Calculated properties

gas-phase dissociation RhCp(NCMe)⁺ (rearranged) → Rh(NCMe)⁺ (rearranged) + Cp, NCMe: acetonitrile by ωB97M-V//ωB97X-D3(BJ) (remark: not checked against measurements) => dissociation energy at 0 K 3.52 eV
amorphous ternary oxide containing indium and gallium in a mole ratio of 3 to 1, In atom (bonded to 6 O; 2.56 Å from the defect) at interstitial H (charge -1; as a hydroxyl; nearest metals In at 2.4 Å, Ga at 2.6 Å, In at 2.6 Å, In at 2.7 Å and In at 2.8 Å) by LAK on r²SCAN geometries (remark: such values missed their lab check, which had only other elements; a learned potential made the glass; it may ionize in a larger cell; metals trap two of the electrons, and in HSE06 such forms are almost never as stable as charge +1) => quadrupole coupling C_Q of ¹¹⁵In 111 MHz